rVV10 run on HS2V in R3m, under uniaxial strain of +1% in the [1-100] direction finished: orientationally averaged effective hole mass (harmonic average) = 2.740 m₀, strain energy = 0.744 meV per atom, uniaxial normal stress (compression negative) = 1.743 GPa
MS0 run on HfSbV in I4/mmm finished: ΔH_f = -0.45 eV atom⁻¹
r²SCAN run on ordered GeSe0.5Te0.5 in Cm, +3% (001) biaxial strain finished: strain energy = 6.746 meV per atom, mean in-plane stress (negative in compression) = 1.409 GPa
HSE06 run on HfTiW2Si4 in Pmmm finished: atomic volume = 14.9 Å^3/atom
PET-OMAD-S (machine-learned potential) run on S2Se2TeZn5 in P-1 (remark: without LO-TO splitting) finished: ω_max(Γ) = 263 cm⁻¹
PBEsol run on Sn3Ge2Si7 in P3m1, +1% biaxial strain in the (11-20) plane finished: atomic volume = 24.2 Å^3/atom
HSE06 run on AuCo3InNi in P-6m2 finished: DOS near E_F (about ±0.2 eV) = 0.300 states/eV per atom, spin polarization near the Fermi level = -21.98 %, highest spin moment of any atom = 2.084 Bohr magnetons
r²SCAN run on In2La2MgZn in Immm finished: atomic volume = 27.7 Å^3/atom
PBEsol run on NaH6PO6 in P212121 finished: lowest zone-center optical phonon frequency (negative if imaginary) = 61.76 cm⁻¹, mean clamped-ion dielectric constant = 2.270, zero-frequency electronic refractive index (directional average) = 1.507; vs measured: refractive index 1.4629 (at 589 nm)
MACE-MPA-0 (machine-learned potential) run on IO4Sb2Yb in P4/mmm finished: atomic volume = 17.5 Å^3/atom
MACE-MPA-0 (machine-learned potential) run on Cd2O4Pt in Cmmm finished: ΔH_f = -1.00 eV atom⁻¹
SevenNet-l3i5 (machine-learned potential) run on AuNb2 in I4/mcm finished: atomic volume = 19.2 Å^3/atom
HSE06+BSE run on C4O4Sr in I41/amd finished: lowest direct exciton binding energy = 2.884 eV, optical gap (lowest bright exciton) = 4.375 eV, refractive index at λ = 589 nm from the Bethe–Salpeter equation = 1.754
r²SCAN run on F5Fr2Pd in P4/mmm, +1% biaxial (001) strain at constant perpendicular cell length finished: DOS near E_F (about ±0.2 eV) = 0.073 states/eV per atom, strain energy = 0.004 meV per atom, mean in-plane stress (negative in compression) = 0.405 GPa
PBEsol run on Ga2HfHg in P4/mmm finished: ΔH_f = -0.32 eV atom⁻¹
PBEsol run on IrNi2PtSc2 in C2/c finished: atomic volume = 14.9 Å^3/atom